{"compound": "Al3Ta2Zn", "space_group": "No. 194", "method": "r2SCAN", "remark": "metallic, and in good metals electrons carry most of the heat", "bulk over shear modulus": 1.43, "longitudinal sound speed [km/s]": 5.88, "transverse sound speed [km/s]": 3.54, "mean sound speed [km/s]": 3.91, "Debye temperature [K]": 470, "minimum lattice thermal conductivity [W/(m K)]": 1.2}
{"compound": "Ag8Ba3Mg3", "space_group": "No. 71", "method": "r2SCAN", "permittivity at 633 nm (ε1)": -12, "permittivity at 633 nm (ε2)": 12}
{"compound": "GaCr3HfSe8", "space_group": "R3m", "method": "r2SCAN", "energy above hull [meV/atom]": 8, "cohesive energy [eV/atom]": 4.05, "density [g/cm³]": 5.86, "formation energy with spin-orbit coupling [eV/atom]": -0.976}
{"compound": "Li2N4NpU", "space_group": "No. 119", "method": "r2SCAN", "electron density of states mass [m_e]": 13, "effective density of conduction states at 300 K [per cm³]": 1.2e+21, "distance to the next conduction band of its spin [eV]": 0.00, "hole mass [m_e]": 6.8, "hole density of states mass [m_e]": 6.7, "effective density of valence states at 300 K [per cm³]": 4.3e+20}